Simulation summary

- rhodium sesquioxide(II), O vacancy, 4c site (0, 0.55, 0.25), most favorable growth conditions for this defect: r2SCAN with HSE06 band edges (remark: further charges may be stable) defect formation energy at the valence band maximum (q = 0) 1.41 eV
- (21-30)-oriented wurtzite mercuric selenide surface, terminated by HgSe over HgSe: r2SCAN+rVV10 E_surf 0.27 J m⁻²
- CaZrGeO5 (P-1, triclinic), Tm-on-Ca substitution, at the allowed chemical potentials that minimize its formation energy: r2SCAN with HSE06 band edges (remark: further charges may be stable) defect formation energy at the valence band maximum (q = +1) -2.61 eV, defect formation energy at the valence band maximum (q = -1) 6.87 eV
- gallium(III) nitride (GaN), C-on-N substitution neighboring an As-on-N substitution: HSE06 acceptor level (0/-) above E_v 1.44 eV, acceptor level (0/-) below E_c 1.75 eV
- (001)-oriented C7H7NO5U surface (P-1, triclinic), terminated by 2 H over H, from the bulk band edges: HSE06 E_vac − E_CBM 2.72 eV
- Cu2InBSe4 (I-4, tetragonal), Si-on-B substitution: HSE06 donor level (+/0) above E_v 1.70 eV, donor level (+/0) below E_c 0.01 eV
- LaBiCu2O2S2 (P4mm, tetragonal), N-on-S substitution, at (0, 0, 0.51), Wyckoff 1a: r2SCAN with HSE06 band edges donor level (+/0) above E_v 0.50 eV, donor level (+/0) below E_c 0.92 eV, acceptor level (0/-) above E_v 0.70 eV, acceptor level (0/-) below E_c 0.72 eV
- roquesite (copper indium sulfide): r2SCAN energy above hull (E_hull) 0.0 meV per atom, E_coh 3.69 eV per atom, crystal density 4.75 g/cm3 [expt.: density = 4.8 g/cm³ (roquesite, calculated from X-ray cell)]
- CaY2ZrO6 (R3, rhombohedral), Y-on-Zr antisite defect: r2SCAN with HSE06 band edges (remark: further charges may be stable) number of unpaired spins in charge state 0 1, number of unpaired spins in charge state -1 0.00
- SrS3 (P-421m), (101) surface, ending in S over Sr, from the bulk band edges: r2SCAN E_vac − E_CBM 3.08 eV
- (001)-oriented GdTa3O9 surface (C2/m, monoclinic), terminated by Gd over 2 O: r2SCAN direction-averaged surface stress (tensile positive) 2.5 N/m
- Bi6O8S (R-3, rhombohedral), neutral S vacancy, in the sulfur-rich limit: r2SCAN formation energy E_f 3.10 eV
- (001)-oriented V5SiC2 surface (I4/mcm, tetragonal), terminated by Si over 2 V and, on the other side, terminated by 2 V over VC2: r2SCAN avg. surface energy γ_s 3.28 J m⁻², mean surface stress (f_xx + f_yy)/2 (tension positive) 1.8 N/m
- (103)-oriented Sr2Fe2OSe2F2 surface (I4/mmm, tetragonal), terminated by FeO over Se, from the bulk band edges: HSE06 E_vac − E_VBM 5.52 eV
- W0.5Ta1.5B (I4/mcm), random alloy: r2SCAN (remark: The cell didn't keep the structure that is given, since the atoms of one kind of site moved 0.22 Å together, so its values are those of a distorted form) formation enthalpy -0.53 eV per atom
- KP (P212121), (011) surface, ending in K over K and K: r2SCAN+rVV10 offset of the empty surface band minimum below the bulk CBM 0.38 eV, direction-averaged surface stress (tensile positive) 0.4 N/m
- TiW3 (P4/mmm), (001) surface, ending in 2 W over TiW: r2SCAN work function 4.10 eV
- gallium(III) arsenide (GaAs), Sn-on-Ga substitution neighboring a S-on-As substitution: HSE06 (remark: shallow levels aren't counted) most positive stable net charge 2 e, lowest stable charge state 0 e
- silicon diselenide (SiSe2) (P21/c, monoclinic): r2SCAN+rVV10 with HSE06 band edges (remark: only lower bounds) Fermi-level limit for hole doping measured upward from the top of the valence band -0.52 eV, n-type pinning energy below the conduction band minimum -0.23 eV
- FeGa5 (I4/mcm, tetragonal), neutral Fe vacancy, in the iron-rich limit: r2SCAN formation energy E_f 1.02 eV
- TmAgSe2 (P212121), interstitial Tm: r2SCAN with HSE06 band edges (remark: From another starting structure this defect rearranged the whole cell, so a lower form exists, its energies are upper limits, and its levels may be wrong; 4f levels left out) triple donor level (3+/2+) above E_v 1.51 eV, triple donor level (3+/2+) below E_c 0.55 eV, double donor level (2+/+) above E_v 1.65 eV, double donor level (2+/+) below E_c 0.41 eV, donor level (+/0) above E_v 1.89 eV, donor level (+/0) below E_c 0.16 eV
- MgIn2O4 (P4122), (210) surface, ending in half a plane of Mg2O4 over MgIn3O4, from the bulk band edges: r2SCAN E_vac − E_CBM 4.57 eV
- (110)-oriented B2 TaW surface, terminated by TaW over TaW: r2SCAN outward relaxation of surface Ta atoms relative to the slab center -0.05 angstrom, outward relaxation of surface W atoms relative to the slab center -0.06 angstrom
- gadolinium hexaboride (GdB6) (Pm-3m, cubic), (100) slab, terminated by a half-occupied layer of Gd over B: r2SCAN site-projected magnetic moment of the outermost Gd atoms 6.97 μ_B
- BaCu2O2 (I41/amd, tetragonal), neutral Ba vacancy, in the barium-rich limit: r2SCAN formation energy E_f 5.28 eV
- (10-1)-oriented C7H3NO4Pb surface (P21/c, monoclinic), terminated by H (out of OH2) over O (out of CO), CH, C, O, a half-occupied layer of Pb2C4, O, C (out of CO), C, OH (out of OH2) and N, from the bulk band edges: HSE06 E_vac − E_CBM 2.72 eV
- HfCuSi2 (P4/nmm, tetragonal), neutral Cu vacancy, in the copper-rich limit: r2SCAN unrelaxed defect formation energy 1.57 eV, change in net magnetisation 0.0 μ_B
- Ca5Si2N6 (C2/m), (11-1) surface, ending in Ca (out of CaN) over N (out of CaN) and Si: r2SCAN outward relaxation of surface Ca atoms relative to the slab center -0.16 angstrom
- Y3Au3Bi4 (I-43d, cubic), H at an interstitial site: r2SCAN+rVV10 with HSE06 band edges number of unpaired spins in charge state +1 0.00, number of unpaired spins in charge state 0 1, number of unpaired spins in charge state -1 0.00
- (100)-oriented TiSi2O6 surface (C2/c, monoclinic), terminated by O over Ti, from the bulk band edges: r2SCAN E_vac − E_VBM 8.39 eV
- ZrSe3 (P21/m), S on Se's site, site 2e at 0.74 0.25 0.45, in the growth that favours it most: r2SCAN+rVV10 with HSE06 band edges formation energy for E_F in the middle of the band gap 0.05 eV
- double perovskite Cs2NaScF6, O-on-F substitution, at the allowed chemical potentials that minimize its formation energy: r2SCAN with HSE06 band edges formation energy for E_F in the middle of the band gap 1.42 eV